Simulation summary

r²SCAN run on amorphous oxide with a metal composition of In:Ga:Zn = 4:1:1, O atom (bonded to 1 In, 2 Ga and 1 Zn at 1.83 to 2.39 Å), no defects, quench #1 (remark: such values missed their lab check; a learned potential made the glass) finished: ¹⁷O NMR quadrupolar coupling parameter C_Q = -3.74 MHz, electric field gradient asymmetry parameter = 0.52
HSE06 on r2SCAN geometries run on low-density non-crystalline InGaZnO4 (mass density 5.53 g/cm³), O atom (bonded to 1 In, 1 Ga and 1 Zn; 3.03 Å from the defect) at an O vacancy (charge 0; the missing O was bonded to 1 In, 1 Ga and 1 Zn; nearest metals Zn at 1.4 Å, Ga at 1.7 Å, In at 1.9 Å, Zn at 2.8 Å and Zn at 3.4 Å) (remark: such values missed their lab check; a learned potential made the glass) finished: ¹⁷O NMR quadrupolar coupling parameter C_Q = 4.36 MHz
r2SCAN with semicore states run on amorphous oxide with a metal composition of In:Ga:Zn = 1:3:2, O atom (bonded to 2 Ga and 1 Zn at 1.82 to 2.00 Å) (the higher in coupling of 2 such), no defects, quench #7 (remark: such values missed their lab check; a learned potential made the glass) finished: ¹⁷O NMR quadrupolar coupling parameter C_Q = 5.67 MHz
HSE06 on r2SCAN geometries run on amorphous oxide with a metal composition of In:Ga:Zn = 5:1:6, O atom (bonded to 2 In and 2 Zn at 2.03 to 2.23 Å), no defects, quench #3 (remark: such values missed their lab check; a learned potential made the glass) finished: ¹⁷O NMR quadrupolar coupling parameter C_Q = 2.74 MHz